Computed values

- orthorhombic niobium molybdenum boride (NbMoB3) (space group Cmcm, No. 63): DFT (r2SCAN) width of the hyperbolic energy window 0.00 eV, metric chroma (C*) 10, CIE L* 83, a* value 2, b* 10, solar absorptance of a flat surface 33 %
- tetragonal barium lead chloride (BaPbCl4) (space group P4/mmm, No. 123): DFT (r2SCAN) magnetic moment per atom 0.00 μB per atom
- tetragonal niobium chloride (NbCl5) (space group I4/m, No. 87): derived from perturbation theory for the dielectric response (r2SCAN) highest principal index of refraction 2.14, largest principal component of the Born dynamical charge on niobium 7.78 e
- rhombohedral potassium gold phosphide (KAu5P2) (space group R3m, No. 160): DFT (r2SCAN) cell volume per atom 28.8 Å^3/atom